Computed values

WC predicts that BaAu2Se2 [I4/mmm] has an energy of formation of -0.74 eV/atom.

PW91 predicts that RhAl5 [Amm2] (+3% uniaxial strain along [010]) has a density of states within about 0.2 eV of the Fermi level of 0.394 states/eV per atom.

optB88-vdW gives half-Heusler titanium cobalt antimonide [F4̄3m] (uniaxial strain ∥ [110]: +1.2%) a volume of 17.1 Å³/atom.

HSE predicts that tetragonal BaTiO3 [P4mm] (+1% uniaxial strain along [100], other dimensions held) has a calculated band gap of 3.25 eV. In experiments on unstrained BaTiO3 (tetragonal, P4mm), the band gap is 3.2 eV (approximate).

GGA-PBE gives BiMn2VO7 [Cm] (+2% biaxial strain in the (001) plane, other dimensions held) a mean electron mass of 0.86 m_e.

GGA-PBEsol predicts that a sheet of ReSTe (on the lattice of NbSTe) (remark: doubtful) has a net moment of 0.03 μB/atom.

GGA-PBE predicts that a sheet of HfZrSn2S8 (on the lattice of HfZrSn2Se8) has a calculated smallest direct gap of 0.399 eV.

PET-OMat-S (machine-learned potential) predicts that monoclinic HfSi₄TiW₂ [Pm] has an energy of formation of -0.39 eV/atom.

GGA-PBE predicts that tetragonal BiILaNa [P4/mmm] (remark: doubtful: the gap is so narrow that the bands may be crossed or inverted) has a calculated band gap of 0.05 eV.

PET-OMat-S (machine-learned potential) predicts that cubic C₃Ge₅ [P4̄3m] (uniaxial strain ∥ [001]: +1%) has a lowest optical phonon at the zone centre (negative if imaginary) of 137.0 cm⁻¹.

PET-OMat-S (machine-learned potential) gives tetrataenite (FeNi) (-1% (001) biaxial strain) an energy relative to the unstrained cell of 1.572 meV/atom and a mean in-plane stress, positive in tension of -2.321 GPa.

PBE+D3(BJ) predicts that monoclinic BiSbSeTe₂ [Cm] has an energy of formation of -0.17 eV/atom.

rev-vdW-DF2 gives FeNiSSe [Pmm2] (+2% biaxial strain in the (001) plane) a net moment of 0.00 μB/atom.

GW (G0W0@PBE) gives rutile (titanium(IV) oxide) a calculated band gap of 3.20 eV. As measured, it has a band gap of 3.05 eV (rutile, 298 K).

PBE+U predicts that YAgV2O6 [Pmn21] has a net moment of 0.00 μB/atom.

DFT-LDA predicts that an isolated sheet of ordered W₀.₅Mo₀.₅S₂ (-1% equibiaxial in-plane strain) has an energy relative to the unstrained cell of 3.266 meV/atom and a mean in-plane stress, positive in tension of -1.901 N/m.